Calculated properties

Calculations on TeAsBr (P3m1, trigonal) with evGW0@r²SCAN yield a calculated lowest direct bandgap of 1.780 eV.
Calculations on chalcopyrite CuBSe₂ ((100) biaxial strain, ε = +1%) with HSE06 yield a calculated lowest direct bandgap of 2.487 eV, a median ħω of optical transitions of 6.268 eV, a strain-induced change in total energy of 2.012 meV atom⁻¹ and an average in-plane stress (tensile positive) of 1.479 GPa.
Calculations on BePbHgSe₃ (Cm, monoclinic) (constrained to the BeCdHgSe₃ lattice) with r²SCAN yield a calculated lowest direct bandgap of 1.837 eV.
Calculations on Ag2ScGaS4 (I-42m) with CAM-B3LYP yield a calculated lowest direct bandgap of 5.286 eV.
With HSE06, we obtain for Pb₆SSeTe₄ (Cm, monoclinic) ((100) biaxial strain, ε = -1%) a calculated lowest direct bandgap of 0.940 eV, a strain-induced change in total energy of 2.024 meV atom⁻¹ and an average in-plane stress (tensile positive) of -1.016 GPa.
With HSE06, we obtain for Fr₂NaLiS₂ (P4̄m2, tetragonal) a calculated lowest direct bandgap of 3.134 eV and a harmonic average of the effective mass of holes over crystal directions of 1.236 m_e.
Calculations on Au₃PSe₄ (Pmn2₁, orthorhombic) with PBE0 yield a calculated lowest direct bandgap of 2.169 eV.
With PBEsol, we obtain for CsNa₂TaSe₄ (I4̄2m, tetragonal) a calculated lowest direct bandgap of 1.981 eV.